[MACE-MPA-0 (machine-learned potential)] Ti6NiAg3Al2 (space group I4mm, no. 107): E_f = -0.1 eV per atom
[PET-MAD-S 1.6 (machine-learned potential)] Si6Ge5C (space group P31m, no. 157): E_f = 0.1 eV per atom
[optB88-vdW] Mg3RuPd2In3 (space group P-62m, no. 189) (remark: doubtful: it includes the strain energy of another functional's geometry): E_f = -0.4 eV per atom
[r²SCAN+D3(BJ)] Ag3ICl2Br6 (space group C2/m, no. 12) (remark: doubtful: it includes the strain energy of another functional's geometry): E_f = -0.4 eV per atom
[MS-PBEl] TiSnPtS4Se2 (space group Cm, no. 8) (remark: doubtful: it includes the strain energy of another functional's geometry): E_f = -0.6 eV per atom
[HSE] FePd2Ni5 (space group I4/mmm, no. 139) (remark: doubtful: it includes the strain energy of another functional's geometry): E_f = -0.1 eV per atom
[PET-MAD-S 1.6 (machine-learned potential)] YScTe4 (space group C2/c): E_f = -1.3 eV per atom
[r²SCAN+SOC] Ga6PAs5 (space group C2, no. 5) (remark: doubtful: it includes the strain energy of another functional's geometry): E_f = -0.5 eV per atom
[MACE-MPA-0 (machine-learned potential)] Fe2Ni5 (space group C2/m, no. 12): E_f = 0.0 eV per atom
[DFT-LDA] MgCd2Se2Te (space group Cmc21, no. 36): E_f = -0.6 eV per atom
[r²SCAN] La4GeSb (space group P21/m, no. 11): E_f = -0.8 eV per atom
[rVV10] Mo5S7SeTe2 (space group Cm, no. 8), two-dimensional structure, number of layers: 1: E_f = -0.7 eV per atom